rev-vdW-DF2 gives a neutral V_S center in orthorhombic palladium disulfide (24-atom simulation cell, Pd-rich chemical potentials) a formation energy of 1.53 eV.